ScTi2FeO6 [R3] by PBEsol+SOC -> D(E) averaged from about 0.2 eV below to about 0.2 eV above E_F 0.389 states/eV per atom, maximum local spin moment 3.432 Bohr magnetons, magnitude of the largest atomic orbital magnetic moment 0.090 Bohr magnetons
AlInBi4Se8 [P2/m], -1% uniaxial strain along [100] by PBEsol (remark: doubtful: it relaxed to a cell whose proportions differ from the given one's by over 8%) -> mean atomic volume 25.9 Å³ per atom